Computed values

clean Cu(111), reaction Ru(EtCp)(dmpd) → Ru(EtCp)* + dmpd* (Ru(EtCp)(dmpd) = (2,4-dimethylpentadienyl)(ethylcyclopentadienyl)ruthenium), surface cell area 0.88 nm², p = 10 Pa | transition-state theory on rev-vdW-DF2//r2SCAN+rVV10 (remark: this method missed its lab check on sticking probabilities; a higher saddle may lie on the way; a structure isn't fully relaxed; crowded by its periodic images; the saddle covers only part of the step; with estimated vibrations) | log10(k/s⁻¹) from the adsorbed state at 250 °C: -1.3
AlN(10-10) with OH on every surface Al and H on every surface N, one per atom, reaction O-H* + HfCl4 → O-HfCl3* + HCl (first ligand exchange), 0.93 nm² supercell | r2SCAN+rVV10 (remark: this method missed its lab check on barriers; a lower path may exist; other bonds change too) | ΔE‡_overall, largest rise from any state to a subsequent one, desorption step included: 1.34 eV
clean Ir(111), reaction MoO2Cl2 → MoO2Cl* + Cl*, surface cell area 1.02 nm², p = 10 Pa | transition-state theory on optB88-vdW//r2SCAN+rVV10 (remark: r2SCAN+rVV10 missed its lab check on sticking probabilities; a higher saddle may lie on the way; the adsorbed molecule has a nearly broken bond; the product can fall back, so it assumes a further step that takes 1 s) | log₁₀ of the net reaction rate per surface site (s⁻¹) at 150 °C, side reactions ignored: 2.3 | log₁₀ of the net reaction rate per surface site (s⁻¹) at 250 °C, side reactions ignored: 1.9 | log₁₀ of the net reaction rate per surface site (s⁻¹) at 350 °C, side reactions ignored: 1.2 | log₁₀ of the net reaction rate per surface site (s⁻¹) at 450 °C, side reactions ignored: -0.7
wurtzite zinc oxide (P6_3mc, No. 186), Cu_Zn–V_Zn pair, charge 0, spin 3/2, about C1 symmetry, nucleus: Cu with 4 O at 1.82 to 1.94 Å, part of the defect and with the most spin | PBEsol on HSE06 geometries (remark: not checked against measurements; another electronic state than HSE06's; sensitive to the k-mesh; rough, as it's sensitive to the k-mesh) | ⁶³Cu quadrupole coupling constant CQ: -34.3 MHz
gas-phase reaction BCl3(NH2Me) → BCl3 + MeNH2 | ωB97M(2)//PBE0-D3(BJ) (remark: this method missed its lab check) | bond dissociation enthalpy at 298 K: 128.5 kJ mol⁻¹
polar orthorhombic hafnium oxide (Pca2_1, No. 29), V_Hf–V_O pair, charge -1, spin 1/2, on the O site with 3 Hf at a mean 2.10 Å, about C1 symmetry, nucleus: O with 3 Hf at 2.08 to 2.71 Å and 1 O at 2.22 Å, with the most spin | HSE06 (remark: this charge is never the stable one; the electron may be partly the host's own) | ¹⁷O HFC principal value Aii (lowest in magnitude): 64.1 MHz | oxygen-17 hyperfine interaction tensor eigenvalue with the middle absolute value: 65.9 MHz | ¹⁷O A-tensor eigenvalue of largest magnitude: -262 MHz | core-polarisation term of the isotropic ¹⁷O HFCC: 93.8 MHz
amorphous InGaZnO4 quenched at 270 K/ps, In atom (bonded to 5 O; to 6 O without the defect; 2.41 Å from the defect) at an O vacancy holding one H (charge +1; as H on metal; the missing O was bonded to 1 In and 3 Zn; nearest metals Zn at 1.9 Å, Zn at 1.9 Å, Zn at 2.3 Å, In at 2.4 Å and Ga at 3.6 Å) | LAK on r2SCAN geometries (remark: such values missed their lab check, which had only other elements; a learned potential made the glass) | ¹¹⁵In quadrupolar coupling constant C_Q: 292 MHz
polar orthorhombic (Pca21) ZrO2 with Sc on 6.25% of the cation sites and F on 3.12% of the anion sites, stress-free, one quasi-random Zr30Sc2O62F2 cell | HSE06 on r2SCAN+rVV10 geometries (remark: not checked against measurements) | calculated band gap (counting any defect levels): 5.53 eV
organosilicate glass (SiCOH) in porous form (methyl:Si = 2:3, cell formula Si27C18O45H54), reaction Si-CH3 + NH3 → Si-NH2 + CH4 of one molecule with one Si-CH3 bond, one representative site, d(Si–C) = 1.83 Å, attacked Si bound to 3 O + 1 C, leaving C to 3 H + 1 Si, ∠Si–C–X = 110°, 110°, 112° | transition-state theory on r2SCAN+rVV10 (remark: not checked against measurements; the glass is a bond-switching model; no tunnelling or back reaction) | log10 of the attempt frequency in s⁻¹ at 900 °C, including the zero-point energy factor: 11.7
neutral O atom interacting with a neutral Ge atom in vacuum, lowest electronic state found, classical scattering, repulsive part of the potential, vs. center-of-mass energy | scalar-relativistic PBE0 (remark: not checked against measurements) | σm at 100 eV: 2.41 Å² | σm at 300 eV: 1.40 Å² | σm at 1000 eV: 0.657 Å² | σm at 3000 eV: 0.296 Å²
loss of one H from SiH3OC(CH3)(CHC(CH3)(O))* to form SiH2OC(CH3)(CHC(CH3)(O))* and H* on rhodium (211) | r2SCAN+rVV10//rev-vdW-DF2 (remark: the same calculation in rev-vdW-DF2 missed its lab check; it probably has a faster way to split; the saddle is mainly another motion than the bond's breaking; the slab's lower magnetic state isn't used) | transition-state energy referenced to the vapor-phase reactant: -2.75 eV
the gas-phase reaction BH2OC(CF3)(CHC(CF3)(O)) → BHOC(CF3)(CHC(CF3)(O)) + H | a collision-limit estimate on ωB97M-V//PBE0-D3(BJ) with Lindemann falloff (remark: not checked against measurements) | log₁₀ kub (s⁻¹), upper bound at T = 300 °C and p(N2) = 100 Pa: -0.6
reaction H2* → 2 H* on Al/Sc-terminated Al3Sc(111) precovered with 13.8 Al per nm², supercell area of 1.16 nm² | r2SCAN+rVV10//rev-vdW-DF2 (remark: the same calculation in rev-vdW-DF2 missed its lab check on clean surfaces' barriers; only an estimate, as no saddle converged) | energy barrier for the surface reaction from the adsorbed initial state: 0.68 eV | reverse activation barrier from the separately adsorbed products: 0.61 eV | transition-state energy referenced to the vapor-phase reactant: 0.65 eV
HN(CH3)2* → N(CH3)2* + H* on Si-terminated HfSi(210) (b < c < a) | harmonic transition-state theory on RPBE//rev-vdW-DF2 | log10 of the forward rate constant in s⁻¹ at 200 °C: 3.5 | log10 of the forward rate constant in s⁻¹ at 300 °C: 5.2 | log10 of the forward rate constant in s⁻¹ at 400 °C: 6.5 | lg(k_rev/s⁻¹) at 300 °C, site-normalised, unit coverages: 7.2 | base-10 logarithm of the reactive sticking coefficient at 300 °C: -5.4
gaseous MoCp2F, name: bis(cyclopentadienyl)fluoromolybdenum | binary-encounter-Bethe (BEB) theory on Hartree-Fock orbitals with an ωB97M-V threshold (remark: not checked against measurements; its ionization threshold is unsure; Hartree-Fock's electronic state may differ from DFT's) | maximum of the total ionization cross section σ_ion(E) for electron collisions: 26.9 Å² | incident electron energy at maximum ionization cross section: 78 eV
pseudomorphic Pd overlayer on Rh(110) | r2SCAN+rVV10 (remark: this method missed its lab check on wetting; the slab's magnetism may be an artefact) | Eb per atom at 1 ML vs. free atoms (positive = bound): 4.77 eV | energy per atom to bury the first monolayer beneath the top substrate layer: 0.56 eV
gaseous MoF4(OH)⁻, triplet, anion of: tetrafluoro(hydroxo)molybdenum | ωB97M-V//ωB97X-D3(BJ) (remark: the singlet is spin-contaminated, so the true gap is probably about twice this) | electronic energy of the singlet state with respect to the triplet state: 0.37 eV
gas-phase dissociative ionization e⁻ + BMe(NH2)2 → B(NH2)2 + CH3⁺ + 2 e⁻ | CCSD(T)//ωB97X-D3(BJ) (remark: not checked against measurements) | minimum energy thermochemically required for the reaction at 0 K: 14.26 eV
rhenium at the Σ19 (116)[1-10] symmetric tilt boundary of body-centered cubic Mo, area per solute atom of 0.61 nm² | r2SCAN (remark: not checked against measurements) | FS segregation energy with the solute staying at the site exposed by cleavage, substitutional site in bulk Mo as zero (negative = bound): 0.15 eV
amorphous In-Ga-Zn oxide (In:Ga:Zn = 2:1:2), Zn atom (neighbours O at 1.93, 1.99 and 2.17 Å; H at 1.60 Å; nearest metal Ga at 2.82 Å; 1.6 Å from the defect) at an O vacancy holding one H (charge -1; as H on metal; the missing O was bonded to 2 In, 1 Ga and 1 Zn; nearest metals Zn at 1.9 Å, In at 2.0 Å, In at 2.5 Å, Ga at 2.6 Å and Zn at 3.2 Å) | LAK ΔSCF on r2SCAN geometries (remark: not checked against measurements; a learned potential made the glass; metals trap two of the electrons, and in HSE06 such forms are almost never as stable as charge +1; without the cell's charged background, about 0.2 eV higher per unit of positive charge) | EB(Zn 2p) − ⟨EB(Zn 2p, defect-free film)⟩: 0.55 eV
clean Pt(111), reaction Ru(tmm)(CO)3 → Ru(tmm)(CO)2* + CO* (Ru(tmm)(CO)3 = tricarbonyl(trimethylenemethane)ruthenium) at a full inhibitor layer of (dimethylamino)trimethylsilane (bound by SiMe3(NMe2) → SiC5H14N* + ½ H2; 1.8 per nm²), less one molecule per cell,, surface cell area 1.67 nm² | rev-vdW-DF2//r2SCAN+rVV10 (remark: not checked against measurements) | apparent barrier (transition state vs. separated reactants): -3.13 eV | energy barrier with respect to the adsorbed state: 0.30 eV | ΔETS = ETS(with inhibitor) − ETS(without inhibitor), best site on each surface: -0.13 eV | energy change of reaction from isolated reactants to adsorbed products: -3.43 eV
magnesium oxide (MgO) (Fm-3m, No. 225), Cd_Mg, electrically neutral, 1x10^20 defects/cc | PBEsol (partly with r2SCAN force constants) + T-matrix and Boltzmann transport (remark: the same calculation in r2SCAN missed its lab check) | avg. phonon-defect scattering rate (ΔIFC only, f = 2 THz): 0.099 ns⁻¹ | avg. phonon-defect scattering rate (ΔIFC only, f = 3 THz): 0.54 ns⁻¹ | avg. phonon-defect scattering rate (ΔIFC only, f = 4 THz): 1.8 ns⁻¹ | avg. phonon-defect scattering rate (ΔIFC only, f = 6 THz): 11 ns⁻¹ | avg. phonon-defect scattering rate (ΔIFC only, f = 8 THz): 48 ns⁻¹ | avg. phonon-defect scattering rate (ΔIFC only, f = 12 THz): 120 ns⁻¹
an isolated pair of neutral F and Sr atoms, lowest electronic state found, positive if the Sr end is positive | scalar-relativistic r2SCAN | dipole moment at R = 0.15 Å: 0.75 D | dipole moment at R = 0.2 Å: 0.65 D | dipole moment at R = 0.25 Å: -0.13 D | dipole moment at R = 0.3 Å: 0.19 D | dipole moment at R = 0.35 Å: 2.42 D | dipole moment at R = 0.4 Å: 2.80 D
aluminum (Al) (Fm-3m, No. 225), Y_Al at the 1/2⟨110⟩ edge dislocation, dislocation with b = 1/2⟨110⟩ lying along ⟨112⟩ in the (111) slip plane, defect–image distance 9.8 Å along the line | PBEsol (remark: the same calculation in r2SCAN missed its lab check) | dislocation binding energy Eb (Eb > 0 means attraction): 0.83 eV
isolated W adatom on Re(0001) | RPBE (remark: the same calculation in r2SCAN+rVV10 missed its lab check on metal adatoms) | adsorption energy referenced to the isolated gas-phase atom (negative if bound): -5.949 eV
N dangling bond (backed by three Ga) near the interface of Si3N4 on GaN(1-100), 1.0 Å into the GaN from interface 2, total charge 0, reaction: N• + H2 → N-H + H | HSE06 (remark: one path at one site in one model; the start was held apart, and is no minimum; not checked against measurements) | EIS − E(DB⁰) − E(H2, gas): 1.06 eV
the gas-phase protolysis SiH2Cl2 + CH3OH → SiHCl2OCH3 + H2 | ωB97M-V//ωB97X-D3(BJ) | molar reaction enthalpy ΔrH at T = 298 K: -110.1 kJ mol⁻¹ | reaction free energy ΔG at 100 °C and 1 bar: -94.7 kJ mol⁻¹ | reaction free energy ΔG at 200 °C and 1 bar: -90.6 kJ mol⁻¹ | reaction free energy ΔG at 300 °C and 1 bar: -86.7 kJ mol⁻¹ | reaction free energy ΔG at 400 °C and 1 bar: -83.1 kJ mol⁻¹
H-terminated Si(100)-(2×1) (initially one H per dimer atom) with 3.4 H atoms per nm² replaced by F, recoil ejection of F from the surface, outermost F coordinated to 1 Si of the surface, kicked straight out along the normal, lateral cell area 1.18 nm², 0 K | r2SCAN (remark: this method missed its lab check on differences between elements' cohesive energies) | rigid dissociation energy for loss of neutral F (no atoms relaxed): 5.80 eV
amorphous In-Ga-Zn oxide (In:Ga:Zn = 4:1:1), In atom (bonded to 6 O; to 5 O without the defect; 2.76 Å from the defect) at interstitial H (charge +1; as a hydroxyl; nearest metals Zn at 2.2 Å, Zn at 2.3 Å, In at 2.7 Å, In at 2.7 Å and In at 2.8 Å) | LAK on r2SCAN geometries (remark: such values missed their lab check, which had only other elements; a learned potential made the glass; includes a lasting rearrangement of the glass) | ¹¹⁵In quadrupolar coupling constant C_Q: 315 MHz
amorphous TiO2 film surface with an areal OH density of 4.1/nm², MoCl5 adsorbed on a full inhibitor layer of bis(dimethylamino)dimethylsilane (bound by SiMe2(NMe2)2 + H* → SiC4H12N* + C2H7N; 2.0 per nm²), surface cell area 1.46 nm², p = 10 Pa | transition-state theory on r2SCAN+rVV10 (remark: not checked against measurements; one patch of a glass that a learned potential made; the adsorbed precursor is ionized, so this holds only at about one per cell; with estimated vibrations) | log10(θ) at adsorption-desorption equilibrium for the intact molecule, 400 °C, reactions ignored: -6.7
gaseous SrF2, name: strontium difluoride | ωB97X-D3(BJ) | harmonic frequency ω_1 (of 3 modes, lowest first): 82 cm^-1 | harmonic frequency ω_2 (of 3 modes, lowest first): 467 cm^-1 | harmonic frequency ω_3 (of 3 modes, lowest first): 474 cm^-1
neutral Si atom interacting with a neutral Y atom in vacuum, lowest-energy electronic solution found, head-on encounter, energy as ECM | scalar-relativistic CCSD(T) (remark: not checked against measurements) | distance of closest approach at 1 eV: 1.907 Å | distance of closest approach at 30 eV: 1.317 Å | distance of closest approach at 100 eV: 1.032 Å | distance of closest approach at 300 eV: 0.753 Å | distance of closest approach at 1000 eV: 0.516 Å | distance of closest approach at 3000 eV: 0.3406 Å